Calculated properties

With LDA, we obtain for Mn2FePb (F-43m) (remark: not the ground state) a net magnetization of 2.19 μB/atom. Calculations on Sr6SnSiO2 (Fm-3m) with PBEsol (remark: doubtful: the cell and its end members may not have kept one structure) yield an energy relative to the composition-weighted average of Sr3SnO and Sr3SiO in their Pm-3m forms of 4.238 meV/atom. With PET-MAD-S 1.6 (machine-learned potential), we obtain for rhombohedral Si3Ge5 (#160) an atomic volume of 21.8 Å3/atom. With PBEsol, we obtain for In2Al3N5 (I-4m2) an atomic volume of 12.3 Å3/atom. Calculations on cubic NiCu (#221) with r2SCAN+rVV10 yield a DOS within ~0.2 eV of EF of 1.384 states/eV per atom, an average electron speed at the Fermi level of 2.056 10⁵ m/s, a spin polarisation in the vicinity of the Fermi level of -72.54 % and a largest on-site spin moment of 0.249 Bohr magnetons. With HSE06, we obtain for hexagonal NaAgLiSb (#186) ((0001)-plane biaxial strain: +1%) a calculated minimum vertical band gap of 0.386 eV, an energy difference ΔE with respect to the unstrained lattice of 0.938 meV/atom and a mean in-plane normal stress in the tension-positive convention of 0.834 GPa. With r2SCAN, we obtain for orthorhombic ZnCd4S2Se3 (#44) an atomic volume of 26.1 Å3/atom. Calculations on cubic MnCo2Al (#225) with vdW-DF-C09 (remark: doubtful: the average over energy may be far from the value at the Fermi level itself, and can even change the other way) yield a DOS within ~0.2 eV of EF of 0.529 states/eV per atom. Calculations on cubic Ba2HfPdO6 (#225) with r2SCAN (remark: without LO-TO splitting) yield a highest-frequency Γ mode without LO–TO splitting of 756 cm^-1. Calculations on La2CCl2 (P-3m1) with HSE06+D3(BJ) yield a lowest zone-center optical phonon frequency (negative if imaginary) of -97.81 cm^-1. With PBEsol, we obtain for MgCdSn2P2As2 (P1) (-1.5% uniaxial strain along [100]) a lowest zone-center optical phonon frequency (negative if imaginary) of 54.07 cm^-1. With HSE06, we obtain for rhombohedral perovskite LaCuO3 (+2.4% [0001] uniaxial strain) a DOS within ~0.2 eV of EF of 0.203 states/eV per atom. Calculations on tetragonal Pt3Ag (#139) with r2SCAN yield a phonon contribution to the basal-plane electrical resistivity at 300 K of 20.18 μΩ·cm, a phonon-limited electrical resistivity ρc at 300 K of 31.07 μΩ·cm, an electron-phonon coupling constant λ of 0.627 and a mean free path le of conduction electrons at 300 K of 5.700 nm. With SevenNet-l3i5 (machine-learned potential), we obtain for GdTeCl (P4/nmm) (remark: without LO-TO splitting) a highest-frequency Γ mode without LO–TO splitting of 225 cm^-1. Calculations on hexagonal TiSTe (#187) (in the unit cell of MoSTe) with r2SCAN+D3(BJ) yield a DOS within ~0.2 eV of EF of 0.896 states/eV per atom. With r2SCAN, we obtain for Ba2LaTaO6 (R-3) (+2.4% biaxial strain in the (10-10) plane, other dimensions held) (remark: without LO-TO splitting) a highest-frequency Γ mode without LO–TO splitting of 745 cm^-1. Calculations on tetragonal Cs2KMoBrF5 (#107) ((001)-plane biaxial strain: +3%) with HSE06 yield an atomic volume of 25.2 Å3/atom. With MGGAC, we obtain for hexagonal Ti5In (#189) ((0001)-plane biaxial strain: -1%) a DOS within ~0.2 eV of EF of 0.714 states/eV per atom. Calculations on monoclinic Na2In3Br5 (#12) with BLYP yield an atomic volume of 35.5 Å3/atom. With r2SCAN, we obtain for tetragonal CuNiSb (#129) (in the unit cell of RhNiSb) a ρ × λ parallel to the c axis of 11.44 10⁻¹⁶ Ω m². With r2SCAN, we obtain for hexagonal titanium orthosilicate (#186) an effective mass of electrons of 2.95 mₑ. With HSE06, we obtain for trigonal CsRbSF6 (#156) an effective mass of electrons of 0.90 mₑ. With MACE-MPA-0 (machine-learned potential), we obtain for tetragonal SrNi2Si2 (#139) an atomic volume of 16.9 Å3/atom. Calculations on trigonal RbK2I3 (#164) with PBEsol yield a Debye temperature from elastic constants of 123.0 K. Calculations on orthorhombic Hf2TaMo3 (#35) with PET-OMAD-S (machine-learned potential) yield an atomic volume of 17.3 Å3/atom. Calculations on L10 VIr (P4/mmm) (+1% biaxial strain in the (100) plane) with HSE06 (remark: without LO-TO splitting) yield a highest-frequency Γ mode without LO–TO splitting of 245 cm^-1. Calculations on orthorhombic NiBiTe (#31) with BEEF-vdW yield an E_f of -0.13 eV atom⁻¹. With HSE06, we obtain for rhombohedral BeHgZn2S4 (#160) (+1.5% [1-100] uniaxial strain) a calculated minimum vertical band gap of 2.010 eV. Calculations on BeZn2STe2 (P63mc) (+3% biaxial strain in the (11-20) plane, other dimensions held) with HSE06 yield a calculated electronic band gap of 1.22 eV. Calculations on MnGaSn (I4mm) (+1% biaxial strain in the (001) plane) with HSE06 yield a DOS within ~0.4 eV of EF of 0.397 states/eV per atom, a largest on-site spin moment of 4.469 Bohr magnetons, an energy difference ΔE with respect to the unstrained lattice of 1.430 meV/atom and a mean in-plane normal stress in the tension-positive convention of 0.984 GPa. Calculations on orthorhombic CdBe4S2Se3 (#44) with PET-MAD-S 1.6 (machine-learned potential) yield a bulk modulus B0 of 76 GPa. Calculations on hexagonal CaVB4 (#191) (in the unit cell of CaNbB4) with WC yield a DOS within ~0.2 eV of EF of 0.424 states/eV per atom.